DFT results

Calculations on the orthorhombic Ca2SnO4 (010)/monoclinic Ta2O5 (100) interface with r2SCAN+rVV10 yield a W_sep of 1.59 J/m2, a minimum interfacial distance of 1.97 Å and a dipole potential step across the interface of -3.17 eV.
Calculations on the hexagonal Re (0001)/rhombohedral Bi2Te3 (0001) interface with r2SCAN+rVV10 yield a minimum interfacial distance of 2.66 Å and a dipole potential step across the interface of 0.313 eV.